First-principles data

1. β-Si3N4(10-10) with surface densities of 4.5 nm⁻² for NH2 and 4.5 nm⁻² for NH, band of the scissor of NH2 bonded to Si (2 modes per cell) at the reacting site before the step N-H* + SiMe3(NMe2) → N-SiMe3* + HNMe2, computational cell 1.3 nm² in area: HSE06-D3(BJ) (remark: such values missed their lab check in r2SCAN+rVV10) intensity-weighted average harmonic wavenumber 1593 cm⁻¹
2. SiH3-elimination step cyclo[C(CH2CH3)(SiH3)CHCHCHCH]* → (EtCp)* + SiH3* on a Ni/Si-terminated NiSi(010) slab (cell axes ordered b < a < c): harmonic transition-state theory on RPBE//rev-vdW-DF2 (remark: a pose with a barely broken bond is lower) log10 of the reverse rate constant in s⁻¹ at 300 °C, per site at unit coverages 0.3
3. near-interfacial Si-site C in the SiO2/4H-SiC(1-100) system, in 4H-SiC at 1.3 Å from interface 2, a (3C, 1O)-coordinated site: r2SCAN (remark: one site in one model; one charge is only metastable; the same calculation in HSE06 missed its lab check) thermodynamic transition level ε(+1/0) relative to the 4H-SiC valence band maximum -0.49 eV, thermodynamic transition level ε(0/-1) relative to the 4H-SiC valence band maximum 3.37 eV, thermodynamic transition level ε(0/-2) relative to the 4H-SiC valence band maximum 3.23 eV, thermodynamic transition level ε(-1/-2) relative to the 4H-SiC valence band maximum 3.08 eV
4. CuAu-type InGaAs2, Ta-on-Ga substitution, net magnetization 0 μB (q = +2), 1 μB (q = +1): r2SCAN offset ΔQ of the potential energy curve minima for charge states +2 and +1 1.42 amu^½ Å, maximum displacement of any atom between the q = +2 and q = +1 geometries 0.04 Å
5. gaseous Re(SiCl3)F5: ωB97M-V//ωB97X-D3(BJ) ground-state multiplicity 2
6. Co monomer on Ru(0001) with a quarter of the first-layer atoms replaced by Bi: PBEsol (remark: the clean slab's structure differs between functionals; the added element's arrangement is assumed) shortest interatomic distance to Ru at the top of the lowest hopping barrier 2.17 Å, transition-state height above the clean surface's topmost atom, for the lowest-barrier hop 1.02 Å, q_Bader(TS), lowest-barrier hop 0.07 e, absolute Hirshfeld spin moment of the adatom at the saddle point of the easiest hop 1.46 μB
7. gas-phase ligand-exchange reaction SiF4 + AlI3 → SiF3I + AlFI2: ωB97X-D3(BJ) bond length r(Si–F) (reactant 1, reacting bond) 1.57 Å, Mayer bond order (MBO) of the reactive Si–F bond in the first reactant 1.20, first reactant's Hirshfeld charge on silicon 0.69 e, length of the reacting Al–I bond in the second reactant 2.43 Å, Mayer bond order of the reacting Al-I bond in the second reactant 1.29, Hirshfeld charge on Al in the second reactant 0.35 e
8. amorphous In-Ga-Zn oxide (In:Ga:Zn = 2:1:3), Zn atom (bonded to 5 O; to 4 O without the defect; 3.81 Å from the defect) at an O vacancy holding one H (charge +1; as H on metal; the missing O was bonded to 1 In and 2 Zn; nearest metals Zn at 1.8 Å, In at 2.0 Å, Zn at 2.6 Å, Zn at 3.4 Å and Zn at 3.4 Å): r2SCAN (remark: not checked against measurements; a learned potential made the glass; without the cell's charged background, about 0.2 eV higher per unit of positive charge; with the core hole its sign may differ) initial-state zinc 1s core-electron binding energy minus its mean value in the film without defects -0.33 eV, defect-induced initial-state shift in the Zn 1s binding energy of the same atom 0.07 eV
9. CH3CH2I* on Br-precovered Mo(110), 5.3 Br nm⁻², slab area 1.12 × 10⁻¹⁴ cm² per cell: rev-vdW-DF2 total net Bader charge summed over the adsorbate atoms -0.06 e, ΔΦ_ads -0.56 eV, largest harmonic frequency of the adsorbed species 3067 cm⁻¹
10. intermediate 1 in the scission of the Sc-N bond of ScN (cluster model Sc(OH)F(H2O)-NHSc(OH)2(H2O)) by the HF2⁻ anion in an aqueous medium, 3 further explicit waters, etchant at 1 mol/L, a path on which the metal first binds the new group; at this point: with the bond whole and a new group other than water on the metal: ωB97M-V/SMD//B3LYP-D4 Wiberg bond index of the Sc–N bond to the leaving group 0.38, partial charge on the central Sc from IAO population analysis 1.39 e, IAO atomic charge on the departing N atom -1.03 e
11. one adsorbed Co atom on an Rh(110) substrate: transition-state theory on r2SCAN+rVV10 with PBEsol's prefactor (remark: this method missed its lab check on barriers; the slab's magnetism may be an artefact; the prefactor is assumed, and may be tenfold off) kex per path, adatom ↔ surface atom (T = 25 °C) 180 s⁻¹, kex per path, adatom ↔ surface atom (T = 100 °C) 19000 s⁻¹, kex per path, adatom ↔ surface atom (T = 250 °C) 3.9e+06 s⁻¹, kex per path, adatom ↔ surface atom (T = 400 °C) 7.4e+07 s⁻¹
12. non-crystalline In–Ga–Zn oxide with [In]:[Ga]:[Zn] = 3:1:2, Ga atom (neighbours O at 1.80, 1.89 and 1.90 Å; H at 1.60 Å; nearest metal Zn at 3.05 Å; 1.6 Å from the defect) at an O vacancy holding one H (charge -1; as H on metal; the missing O was bonded to 3 In and 1 Ga; nearest metals In at 2.0 Å, Ga at 2.1 Å, In at 2.2 Å, In at 2.2 Å and Zn at 3.3 Å): r2SCAN ΔSCF (remark: not checked against measurements; a learned potential made the glass; it may ionize in a larger cell; metals trap two of the electrons, and in HSE06 such forms are almost never as stable as charge +1; without the cell's charged background, about 0.2 eV higher per unit of positive charge) core-electron binding energy shift ΔCEBE of Ga 2p from the Ga mean in the defect-free film -0.15 eV
13. zinc-blende ZnSe in F-43m, vacancy of Se next to a vacancy of Zn, in its lowest form at each charge: HSE06 (remark: a charge isn't stable at this strain; not checked against measurements) ε(0/-2) − E_VBM at ΔV/V = +1.5% (hydrostatic) 2.289 eV, thermodynamic transition level 0/-2 above the valence band edge for +2% biaxial strain on (001), in the most stable defect orientation 2.208 eV
14. Si(001)-(2×1):H surface, apart from the reacting sites, reaction GaCl3(g) → GaCl2* + Cl* (dissociative adsorption) at the two atoms of one dimer (bare Si and bare Si), slab model with a 2.36 nm² lateral cell: r2SCAN+rVV10 ΔE_ZPE of adsorption, prior to reaction 0.02 eV
15. Sc2O3 with an amorphous structure, one triplet O2 molecule, at one cell's bottleneck, in a ring of 4 Sc and 4 O atoms, centred 1.84 Å from the nearest atom of the undisturbed glass, closest contact O to O 2.08 Å, at the transition state: r2SCAN+rVV10 (remark: a learned potential made the glass; bonds of the glass change; the search can miss sites where the gas takes an electron or reacts; for the intact gas, which may also react with the glass; the gas is partly an ion, which semilocal DFT favours; some of the gas's spin passes to the glass; a lower path may be missing) net Bader charge on the molecule -0.80 e, integrated spin density on the molecule divided by the free-molecule value 0.54, guest molecule bond length 1.383 Å, maximum atomic displacement of the glass 0.69 Å, ΔE_strain of the amorphous host 2.57 eV
16. a Si dangling bond (backed by two N and one O) with added S near the interface of Si4O5N2 on Si(001), 4.1 Å into the amorphous Si4O5N2 from interface 1: HSE06 (remark: one site in one model; the site was built around H, so may be tight; a lower structure may be missing; the passivant also bonds to other atoms; its rebonding leaves an atom further out short of a bond; not checked against measurements) binding energy of S relative to a free S atom (positive if bound), charge state +1 before and after binding 2.56 eV, energy required to remove S as a free atom with EF at the top of the Si valence band 2.44 eV
17. α-alumina, C-on-O substitution complexed with a Ga-on-Al substitution, charge +3, spin 1/2, about C1 symmetry, nucleus: Al with 5 O at 1.76 to 2.08 Å and 1 C at 2.16 Å, 2.16 Å from the atom with the most spin: r2SCAN on HSE06 geometries (remark: the isotropic part lacks core polarization) isotropic component of the aluminum-27 hyperfine interaction 28.0 MHz, ²⁷Al anisotropic hyperfine constant b (A∥ = a + 2b) 4.79 MHz
18. tetragonal (P42/nmc) ZrO2 with uncompensated O vacancies on 3.12% of the O sites, in its most stable orientation for a coherent match to the (001) plane of the polar polymorph under 0% biaxial strain, Zr32O62 supercell: PBEsol (remark: the same calculation in r2SCAN+rVV10 missed its lab check) relative energy with respect to the ferroelectric Pca2_1 film 28.4 meV per formula unit
19. HfZrO4 in Pc, La on Zr's site next to a vacancy of O, on the O site with 1 Hf + 2 Zr neighbours at a mean 2.11 Å, net spin 1 μB at charge -2 and 0 μB at charge -3: r2SCAN (remark: one charge is never the lowest (negative U); such barriers missed their lab check, and real ones can be far lower) height of the crossing point above the initial-state minimum in the configuration coordinate diagram, electron capture at q = -2 0.14 eV, activation barrier for capture of an electron at charge -2, Marcus model 0.14 eV
20. a 4-layer stack of GaS in AbbA BccB CbbC BaaB stacking, sites lettered from the bottom, anions in capitals: rev-vdW-DF2 with spin-orbit coupling (remark: not checked against measurements) E_VBM relative to the top-surface vacuum level, at k = Γ + 0.07(K − Γ) -5.929 eV, layer 1 contribution to the VBM (layers counted from the bottom) 13 %, layer 2 contribution to the VBM (layers counted from the bottom) 35 %, layer 3 contribution to the VBM (layers counted from the bottom) 37 %, layer 4 contribution to the VBM (layers counted from the bottom) 15 %, vacuum-aligned CBM at the Gamma point (top-side vacuum reference) -4.189 eV
21. diamond (carbon), substitutional W, charge +1, spin 1/2, about D2d symmetry, nucleus: C with 4 C at 1.53 to 1.55 Å, 4.38 Å from the atom with the most spin, mean of 8 alike: HSE06 isotropic ¹³C hyperfine coupling constant 1.21 MHz, b(¹³C) (where A∥ = a + 2b) 0.23 MHz, atomic spin population (Voronoi partitioning) 0.000 electrons
22. HCHO(ads) on Ir(100): detailed balance with unit sticking on r2SCAN+rVV10//rev-vdW-DF2 (remark: the same calculation in rev-vdW-DF2 missed its lab check on binding energies) log10 of the desorption rate constant in s⁻¹ at 200 °C -1.9, log10 of the desorption rate constant in s⁻¹ at 300 °C 1.5, log10 of the desorption rate constant in s⁻¹ at 400 °C 3.8
23. 2H-molybdenum diselenide, K-on-Mo substitution, under the most favourable growth conditions for the dopant, Δμ_K = -2.33 eV and Δμ_Mo = -2.17 eV relative to the elemental phases: r2SCAN+rVV10 with HSE06 band edges (remark: not checked against measurements) defect formation energy ΔHD,q (q = 0, EF = EV) 6.60 eV, defect formation energy ΔHD,q (q = -1, EF = EV) 6.95 eV, defect formation energy ΔHD,q (q = -2, EF = EV) 7.81 eV, formation energy with the Fermi level at midgap 6.25 eV
24. Rh(CH2CHCH2)(CO)2 adsorbed on Si-terminated MnP-type RhSi(011) (axes b < a < c) precovered with 3.8 CH2CHCH2 per nm², slab area 1.58 × 10⁻¹⁴ cm² per cell: rev-vdW-DF2 (remark: the layer has a lower arrangement that the search missed) d_min(Rh–Si), adsorbate Rh to surface Si 2.44 Å, shortest Rh_ads–Rh_surf distance 2.73 Å, d_min(C–Si), adsorbate C to surface Si 1.94 Å, d_min(C–Rh), adsorbate C to surface Rh 2.02 Å, d_max(Rh-C) within the adsorbate 2.31 Å, r_max(C–C), adsorbate-internal bonds 1.50 Å
25. (101)-oriented alpha-cristobalite SiO2 with 4.9 Q3 Si-OH surface sites per nm², gain peak (mostly the bend of OH bonded to Hf and Si) in the infrared difference spectrum (after less before, reacting groups only, field normal to the surface, 20 cm-1 line width) of the step O-HfCl3* + H2O2 → O-HfCl2(OOH)* + HCl (earlier: HfCl4 binds at O-H and loses Cl as HCl), computational cell 1.6 nm² in area: r2SCAN+rVV10 (remark: not checked against measurements; the product may have lower forms) ΔIIR gained per cell (equal-height single line) 110 km/mol
26. monoclinic ZrO2 in P21/c, Al on Zr's site next to Hf on Zr's site, charge 0, spin 1/2, about C1 symmetry, nucleus: O with 1 Al at 1.85 Å and 2 Zr at 2.04 to 2.16 Å, 2.68 Å from the atom with the most spin: HSE06 (remark: a lower, rearranged state exists) ¹⁷O A_iso -5.91 MHz, anisotropic ¹⁷O hyperfine coupling constant b (A∥ = a + 2b) -5.26 MHz, ¹⁷O quadrupolar coupling constant CQ -1.04 MHz, ηQ 0.40, atomic spin population (Voronoi partitioning) 0.028 electrons, Ns↑ − Ns↓ in the atom's PAW sphere 0.001 electrons
27. 4H-silicon carbide in P63mc, Cl-on-C substitution complexed with a P-on-Si substitution, 4H polytype, charge -1, spin 1/2, on the hexagonal site of C and the quasi-cubic site of Si, about C1 symmetry, nucleus: C with 4 Si at 1.83 to 1.89 Å, 1.83 Å from the atom with the most spin: DD-PBE0 on HSE06 geometries isotropic ¹³C hyperfine coupling constant 26.6 MHz, b(¹³C) (where A∥ = a + 2b) 2.46 MHz, atomic spin population (Voronoi partitioning) 0.033 electrons
28. wurtzite gallium nitride, In-on-Ga substitution complexed with an interstitial F atom, charge 0, spin 1/2, about C1 symmetry, nucleus: Ga with 4 N at 1.93 to 1.99 Å and 1 F at 2.01 Å, 1.99 Å from the atom with the most spin: HSE06 (remark: this charge is never the stable one; the isotropic part lacks core polarization) isotropic hyperfine parameter a(⁶⁹Ga) -58.3 MHz, Ga-69 dipolar hyperfine constant A_dip (A∥ = A_iso + 2A_dip) -1.45 MHz
29. non-crystalline In–Ga–Zn oxide with [In]:[Ga]:[Zn] = 1:1:2, In atom (bonded to 6 O; 3.65 Å from the defect) at an O vacancy holding one H (charge -1; as H on metal; the missing O was bonded to 1 In, 1 Ga and 2 Zn; nearest metals In at 1.7 Å, Zn at 2.1 Å, Zn at 2.2 Å, Ga at 2.6 Å and Ga at 3.5 Å): HSE06 on r2SCAN geometries (remark: such values missed their lab check, which had only other elements; a learned potential made the glass; metals trap two of the electrons, and in HSE06 such forms are almost never as stable as charge +1) ¹¹⁵In quadrupolar coupling constant C_Q 187 MHz
30. ZrB2 (zirconium diboride) in P6/mmm, Os hopping between interstitial positions: optB86b-vdW on r2SCAN geometries (remark: not checked against measurements) migration barrier within the (001) plane 3.20 eV, upper limit on the migration energy for diffusion in all three dimensions 3.67 eV, relative energy of the true interstitial configuration, referenced to the most stable configuration with the atom on a host site 2.73 eV, activation energy for migration as a true interstitial, with no stop on a host atom's site 0.57 eV
31. an O vacancy with added 2 H near the interface of HfO2 on Si(001), 2.7 Å into the amorphous HfO2 from interface 1, the upper (001) face of Si against HfO2: HISS (remark: one site in one model; a nearby site is lower; a lower state of another sort isn't counted; a lower structure may be missing; not checked against measurements) energy released on binding 2 free H atoms at constant charge +2 5.03 eV, Eb relative to 2 isolated H atoms (Eb > 0 if bound), EF at midgap of Si 5.03 eV, binding energy relative to 2 free H atoms (positive if bound), Fermi level at the CBM of Si 5.51 eV
32. excess La atom in non-crystalline CaMgSi2O6, net charge +2, Fermi energy at midgap, cell average over ground-state sites: PBEsol on r2SCAN geometries (remark: not checked against measurements; a learned potential made the glass; charge or spin leaves the guest in some cells) incorporation energy with respect to bulk La -2.89 eV, solution energy relative to a free La atom -7.63 eV